DFT results

formula & case & theory & remark & log10 θ_eq of the intact molecule at 250 °C, neglecting reactions \\
\hline
amorphous SiO2 with 4.1 OH per nm² & tricarbonyl(trimethylenemethane)ruthenium adsorbed on a full inhibitor layer of butanoic acid (bound by nPrCOOH + OH* → C4H7O2* + H2O; 3.4 per nm²), less one molecule per cell,, 1.45 nm² cell, gas at 10 Pa & transition-state theory on ωB97M-V//r²SCAN+rVV10 & not checked against measurements; one patch of a glass that a learned potential made; the slab has a lower form; with estimated vibrations & -8.1 \\